Simulation summary

Calculations on the (010) surface of NbVO5 (Cm) (3.7 Å film) with DFT-LDA (remark: doubtful: it includes the strain energy of another functional's geometry) yield a surface energy of 0.66 J/m^2.